formula & space group & system & method & remark & result \\
\hline
WMoSi4 & P2 & -1% biaxial strain in the (001) plane & PET-OMat-S (machine-learned potential) & - & E(ε) − E(0) 3.998 meV atom⁻¹; avg. in-plane stress (+ = tension) -4.736 GPa \\
sinoite (disilicon dinitride oxide) & - & -2.4% (010) biaxial strain & PBEsol & - & E(ε) − E(0) 14.11 meV atom⁻¹; avg. in-plane stress (+ = tension) -7.591 GPa \\
TaWCo6 & P4/mmm & -2.4% biaxial strain in the (001) plane & SevenNet-0 (machine-learned potential) & - & E(ε) − E(0) 11.43 meV atom⁻¹; avg. in-plane stress (+ = tension) -6.975 GPa \\
NiAs-type titanium monoantimonide & P6$_3$/mmc, #194 & +1% strain applied along the [0001] axis & PET-OMat-S (machine-learned potential) & - & E(ε) − E(0) 0.437 meV atom⁻¹; uniaxial stress σ (positive in tension) 0.684 GPa \\
Ge$_{11}$Si & Cm, #8 & under biaxial strain of +1% in the (010) plane, other dimensions fixed & PBEsol & - & E(ε) − E(0) 2.302 meV atom⁻¹; avg. in-plane stress (+ = tension) 1.589 GPa \\
21R-carborundum & - & -1% strain applied along the [0001] axis & PBEsol & - & E(ε) − E(0) 1.771 meV atom⁻¹; uniaxial stress σ (positive in tension) -5.439 GPa \\
CdZn$_5$S$_3$Se$_3$ & Cm, #8 & -1.5% (001) biaxial strain & SevenNet-0 (machine-learned potential) & - & E(ε) − E(0) 2.800 meV atom⁻¹; avg. in-plane stress (+ = tension) -1.317 GPa \\
wurtzite boron nitride & - & under biaxial strain of +1.5% in the (0001) plane, other dimensions fixed & PBE+D3(BJ) & - & E(ε) − E(0) 8.113 meV atom⁻¹; avg. in-plane stress (+ = tension) 15.19 GPa \\
Sr2HfSnO6 & P4/m & +1% biaxial strain in the (001) plane & PBEsol & - & E(ε) − E(0) 2.293 meV atom⁻¹; avg. in-plane stress (+ = tension) 2.902 GPa \\
LaY & P3m1, #156 & shear strain of +0.75% between the [1-100] and [11-20] directions & MACE-MPA-0 (machine-learned potential) & - & E(ε) − E(0) 0.117 meV atom⁻¹; tangential stress 0.144 GPa \\
anti-Ruddlesden-Popper Ca$_4$Sb$_2$O & - & under biaxial strain of -3% in the (001) plane, other dimensions fixed & r2SCAN & - & E(ε) − E(0) 22.53 meV atom⁻¹; avg. in-plane stress (+ = tension) -4.918 GPa \\
SnMoS$_4$ & P-6m2, #187 & +0.75% (0001) biaxial strain & PET-MAD-S 1.6+D3(BJ) (machine-learned potential) & - & E(ε) − E(0) 1.758 meV atom⁻¹; avg. in-plane stress (+ = tension) 1.847 GPa \\
MnCoSn$_2$O$_6$ & R3, #146 & under biaxial strain of -3.6% in the (0001) plane, other dimensions fixed & rigid-ion Morse (force field) & - & E(ε) − E(0) 35.97 meV atom⁻¹; avg. in-plane stress (+ = tension) -14.99 GPa \\
ordered InAs$_{0.5}$Sb$_{0.5}$ & P3m1, #156 & +2% (0001) biaxial strain & SevenNet-l3i5 (machine-learned potential) & - & E(ε) − E(0) 5.750 meV atom⁻¹; avg. in-plane stress (+ = tension) 1.372 GPa \\
ordered Ta$_{0.5}$Nb$_{0.5}$SF$_2$ & P4/mmm, #123 & -2% strain applied along the [100] axis & CHGNet 0.3.0 (machine-learned potential) & doubtful: the cell isn't fully relaxed & E(ε) − E(0) 6.611 meV atom⁻¹; uniaxial stress σ (positive in tension) -5.026 GPa \\
alpha-lithium aluminium oxide & R-3m, #166 & +1.2% (0001) biaxial strain & PBE & - & E(ε) − E(0) 3.431 meV atom⁻¹; avg. in-plane stress (+ = tension) 5.413 GPa \\
PbI2 & - & sheet, +2% biaxial strain in its plane & PBE & - & E(ε) − E(0) 2.580 meV atom⁻¹; mean normal membrane stress (tension positive) 0.334 N/m \\
Fe$_6$CoPt & P4/mmm, #123 & -3% strain applied along the [110] axis & EAM (force field) & - & E(ε) − E(0) 4.180 meV atom⁻¹; uniaxial stress σ (positive in tension) -3.748 GPa \\
SrPbTi2O6 & P4/mmm & +2.4% biaxial strain in the (001) plane, other dimensions held & r2SCAN & - & E(ε) − E(0) 18.21 meV atom⁻¹; avg. in-plane stress (+ = tension) 9.444 GPa \\
CdHgTe2 & P4/mmm & +0.75% uniaxial strain along [001] & PET-OMat-S (machine-learned potential) & - & E(ε) − E(0) 0.323 meV atom⁻¹; uniaxial stress σ (positive in tension) 0.474 GPa \\
ordered Hf$_{0.5}$Zr$_{0.5}$SnS$_4$ & C2/m, #12 & uniaxial ε_[010] = +1%, ε$_⊥$ = 0 & MACE-MPA-0+D3(BJ) (machine-learned potential) & - & E(ε) − E(0) 0.764 meV atom⁻¹; uniaxial stress σ (positive in tension) 1.044 GPa \\
ordered Mg$_{0.125}$Zn$_{0.125}$Hg$_{0.75}$Se$_{0.125}$S$_{0.125}$Te$_{0.75}$ & R3m, #160 & -0.75% (0001) biaxial strain & PET-OMat-S+D3(BJ) (machine-learned potential) & - & E(ε) − E(0) 0.843 meV atom⁻¹; avg. in-plane stress (+ = tension) -0.575 GPa \\
Mo$_2$CrN$_3$ & Cmc2$_1$, #36 & under biaxial strain of +2.4% in the (001) plane, other dimensions fixed & PET-OMat-S (machine-learned potential) & - & E(ε) − E(0) 17.10 meV atom⁻¹; avg. in-plane stress (+ = tension) 10.97 GPa \\
HfZr5N6 & P-6m2 & +2% biaxial strain in the (10-10) plane, other dimensions held & PET-OMat-S (machine-learned potential) & - & E(ε) − E(0) 16.21 meV atom⁻¹; avg. in-plane stress (+ = tension) 10.38 GPa \\
Ba3ZrTi2O9 & Amm2 & -1% uniaxial strain along [100] & PET-MAD-S 1.6 (machine-learned potential) & - & E(ε) − E(0) 1.044 meV atom⁻¹; uniaxial stress σ (positive in tension) -2.401 GPa \\
cubic Sb$_2$Pb$_2$O$_7$ & - & uniaxial ε_[110] = +2%, ε$_⊥$ = 0 & PBE & - & E(ε) − E(0) 1.026 meV atom⁻¹; uniaxial stress σ (positive in tension) 4.190 GPa \\
ordered Sn$_{0.125}$Si$_{0.875}$ & P-43m, #215 & +1% (001) biaxial strain & LDA & - & E(ε) − E(0) 1.990 meV atom⁻¹; avg. in-plane stress (+ = tension) 1.460 GPa \\
wurtzite zinc monosulfide & P6$_3$mc, #186 & -1.5% (0001) biaxial strain & PET-OMat-S (machine-learned potential) & - & E(ε) − E(0) 4.262 meV atom⁻¹; avg. in-plane stress (+ = tension) -2.228 GPa \\
gallium mononitride & - & +2.4% strain applied along the [1-100] axis & r2SCAN & - & E(ε) − E(0) 6.039 meV atom⁻¹; uniaxial stress σ (positive in tension) 7.224 GPa \\
monoclinic Li2ZrO3 & C2/c & +1% biaxial strain in the (001) plane, other dimensions held & MACE-MPA-0 (machine-learned potential) & - & E(ε) − E(0) 1.586 meV atom⁻¹; avg. in-plane stress (+ = tension) 2.380 GPa \\
Ni$_2$AgIn & P-6m2, #187 & under biaxial strain of +3% in the (0001) plane, other dimensions fixed & MACE-MPA-0 (machine-learned potential) & - & E(ε) − E(0) 16.27 meV atom⁻¹; avg. in-plane stress (+ = tension) 4.504 GPa \\
Ta$_2$TiSi$_6$ & C222, #21 & uniaxial ε_[010] = -3%, ε$_⊥$ = 0 & MACE-MPA-0 (machine-learned potential) & - & E(ε) − E(0) 17.15 meV atom⁻¹; uniaxial stress σ (positive in tension) -13.24 GPa \\